DFT results

r²SCAN gives TiW<sub>2</sub>Al<sub>5</sub> [P4/mmm] (uniaxial strain ∥ [110]: +1%) a calculated band gap of 0.00 eV.
r²SCAN gives La<sub>2</sub>IrO<sub>5</sub> [I4/m] ((100) biaxial strain, ε<sub>∥</sub> = +1.6%, ε<sub>⊥</sub> = 0) a calculated band gap of 0.00 eV.
r²SCAN predicts that Na<sub>2</sub>VS<sub>2</sub>F [C2/m] (under +1.12% shear between [010] and [100]) (remark: doubtful: so small a gap may close between the k-points) has a calculated band gap of 0.10 eV.
mBJ gives Pb<sub>4</sub>GaTaO<sub>8</sub> [Cmmm] (constrained to the Ba<sub>4</sub>GaTaO<sub>8</sub> lattice) a calculated band gap of 2.89 eV.
PBE0@PBE predicts that InGa<sub>2</sub>Al<sub>3</sub>N<sub>6</sub> [P3m1] has a calculated band gap of 3.01 eV.
WC gives ordered PbHg<sub>1.5</sub>Zn<sub>0.5</sub>S<sub>3</sub> [P3m1] a calculated band gap of 0.52 eV.
r²SCAN+D3(BJ) predicts that CO2-III [Cmce] (+1.5% biaxial strain in the (010) plane) has a calculated band gap of 7.30 eV.
DD-PBE0 gives NaCdF<sub>3</sub> [R3c] (uniaxial strain ∥ [11-20]: -2%) a calculated band gap of 8.33 eV.
HSE06+D3(BJ) predicts that CH<sub>3</sub>N<sub>3</sub>O<sub>2</sub>Se [P-1] (at p = 2 GPa) has a calculated band gap of 4.91 eV.
HSE predicts that CaB<sub>2</sub>F<sub>8</sub> [P-3m1] ((0001) biaxial strain, ε<sub>∥</sub> = +1.6%, ε<sub>⊥</sub> = 0) has a calculated band gap of 10.06 eV.
In experiments on Cu2ZnSn(S0.25Se0.75)4 (alloy, kesterite, I-4), the optical gap is 1.1 eV (film, solar cell absorber, S/(S+Se) ratio by EDS, external quantum efficiency). GGA-PBEsol predicts that Cu<sub>2</sub>ZnSnSSe<sub>3</sub> [P1] (uniaxial strain ∥ [001]: -0.5%) has a calculated band gap of 0.00 eV.
HSE predicts that VZnGa [P6<sub>3</sub>/mmc] has a calculated band gap of 0.00 eV.
HISS predicts that Zr<sub>2</sub>RuSi<sub>3</sub> [P6<sub>3</sub>/mmc] has a calculated band gap of 0.00 eV.
r²SCAN predicts that La<sub>2</sub>Pt<sub>4</sub>InSi<sub>3</sub> [P-4m2] ((001)-plane biaxial strain: -1%) has a calculated band gap of 0.00 eV.
LAK gives ordered Mg<sub>0.4</sub>Zn<sub>0.6</sub>S<sub>0.2</sub>Se<sub>0.8</sub> [R3m] a calculated band gap of 2.58 eV.
LDA (VWN) gives Ni<sub>3</sub>Au [P6<sub>3</sub>/mmc] a calculated band gap of 0.00 eV.